DFT results

In experiments on Cd2Nb2O7 (cubic, Fd-3m), the density is 6.2 g/cm³.
Q: What does r2SCAN meta-GGA give for Cd$_{2}$Nb$_{2}$O$_{7}$ (Ima2)?
A: The density is 6.16 g/cm³.

Q: What does r2SCAN+rVV10 give for AsO$_{2}$ (P2$_{1}$/m)?
A: The density is 4.29 g/cm³.

Q: What does r2SCAN meta-GGA give for Hf$_{3}$Rh$_{2}$Ir (P$\bar{3}$m1)?
A: The density is 14.9 g/cm³.

Task: estimate the r2SCAN+rVV10 result for VPS4 (C2/m).
Answer: density 2.83 g/cm³